Computed values

LiIn₂AsS₂ (I-4m2, tetragonal) was studied in hybrid DFT (HSE06), where its formation energy equals -0.80 eV atom⁻¹.

HfZrCl₈ (C2, monoclinic) was studied in hybrid DFT (HSE06), where its calculated minimum direct band gap equals 4.47 eV and its bandgap calculated with spin–orbit coupling (SOC) equals 4.35 eV.

LiZnAlS₃ (Cc, monoclinic) was studied in r2SCAN, for one domain at 0 K, where its magnitude of the longitudinal piezoelectric coefficient d33 along c equals 3.7 pC/N.

NaAgSnS3 (Cc) was studied in DFT (r2SCAN), where its calculated minimum direct band gap equals 1.38 eV.

Within DFT-PBEsol, the (101) surface of CaAu2Si2 (I4/mmm) is found to have a work function Φ of 3.38 eV.

Within r2SCAN+rVV10, CdSbAs (I2₁2₁2₁, orthorhombic) is found to have a density of 6.19 g/cm3, an E_compound − E_competing phases of 10 meV per atom and a cohesive energy Ec of 2.47 eV atom⁻¹.

Within Boltzmann transport in two models of scattering (r2SCAN's bands fitted to HSE06's, with spin-orbit coupling), LaScNi₂Bi₂ (P-4m2, tetragonal) (temperature: 300, bands: hse06, doping: 20) is found to have a dual-sign Seebeck coefficient at room temperature of 0.0 uV/K.

Mg₂HfZr₃N₆ (C2, monoclinic) was studied in DFT (r2SCAN), where its polarization-dependent reflectance difference (555 nm) equals 4 points.